{"compound": "Heusler TiRu2Al", "space_group": "Fm-3m", "method": "GGA-PBEsol", "E_f [eV/atom]": -0.74}